First-principles data

Mg2Cd8SeSTe8 (P1, #1); PET-OMat-S+D3(BJ) (machine-learned potential); shear modulus (VRH average): 12.61 GPa; VRH-averaged elastic modulus E: 34.35 GPa; highest Γ-point phonon frequency of the simulation cell: 331.6 cm⁻¹; ΔE_mix vs. Cm Cd4MgSTe4 and Cm Cd4MgSeTe4: 0.092 meV atom⁻¹; Poisson's ratio (Voigt–Reuss–Hill average): 0.362; isotropic aggregate V_P: 3.310 km/s